First-principles data

With r2SCAN+rVV10, we obtain for Pb4CdTe5 in Immm (remark: doubtful: it includes the strain energy of another functional's geometry) a ΔEf of -0.46 eV atom⁻¹.